Calculated properties

formula; space group; case; functional; remark; electron effective mass [m_0]
trigonal BaTiV2O8; P-3m1; -; WC; -; 1.01
rhombohedral SiCl3; R-3; -2.4% equibiaxial strain in (0001), other strain components zero; HSE06+D3; -; 1.52
monoclinic C12H8AgN5O3; C2; external pressure of 3 GPa; rVV10; -; 1.96
monoclinic C16H11BrO; P2_1/c; external pressure of 3 GPa; TASK; doubtful; 5.94
La2ScFeO6; P-6m2; -; MS2; -; 0.68
orthorhombic LaTaN2O; Fmmm; uniaxially strained by -1.5% along [100]; GGA-PBEsol; doubtful; 0.35
CaGeTe2; P4/mmm; -; TASK; -; 0.07
monoclinic Ag2ZnSnSe2Te2; C2; -; mBJ; -; 0.11
monoclinic Na4GaCl5; C2/m; (001) plane strained biaxially by +1%; r²SCAN; -; 1.49
orthorhombic H3GaNF3; Aem2; (010) plane strained biaxially by +2.25%; WC; -; 0.55
orthorhombic CsAgO2; Pmmm; -; GGA-PBEsol; -; 0.78
tetragonal CdB2O4; I4/m; -; GGA-PBEsol; -; 0.58